Computed values

1. monoclinic CuCo2Ni2 (No. 12): hybrid DFT (HSE06) (remark: doubtful: the cell isn't fully relaxed) N(E) within ~0.4 eV of EF 0.378 states/eV per atom, spin polarization near the Fermi level -43.22 %, largest atomic spin magnetic moment 2.066 μ_B